Formula	System	Method	Remark	Vertical emission energy if radiative (electron capture at charge +1) [eV]	Vertical photoionization energy (electron release from charge 0) [eV]	Vertical emission energy if radiative (hole capture at charge 0) [eV]	Vertical photoionization energy (hole release from charge +1) [eV]
Si	Pt–As defect pair (PtSi–AsSi), net magnetization 0 μB (q = +1), 1 μB (q = 0)	DD-r2SCAN	such values missed their lab check	0.47	0.71	0.44	0.68